Computed values

According to r²SCAN+rVV10, cubic CrN has a density of 6.21 g/cm³, a decomposition energy ΔEd (compound minus competing phases) of -326 meV atom⁻¹ and a cohesion energy of 5.20 eV/atom. When it is measured, the density is 6.14 g/cm³ (cubic, theoretical) and the cohesive energy is 5.14 eV per atom (NaCl type).
According to r2SCAN, Ca3 Mg1 Te4 (R-3m, rhombohedral) has a density of 4.40 g/cm³, a decomposition energy ΔEd (compound minus competing phases) of 31 meV atom⁻¹ and a cohesion energy of 3.81 eV/atom.
At the r2SCAN level, Tc2 Tl1 Zr3 (P4/mmm, tetragonal) shows a density of 9.60 g/cm³, a decomposition energy ΔEd (compound minus competing phases) of -13 meV atom⁻¹, a cohesion energy of 5.64 eV/atom and a density of states at the Fermi energy of 0.56 per eV per atom.
According to r2SCAN, Ni3(O2)4 (R-3) has a density of 5.02 g/cm³, a cohesion energy of 3.89 eV/atom and a density of states at the Fermi energy of 0.30 per eV per atom.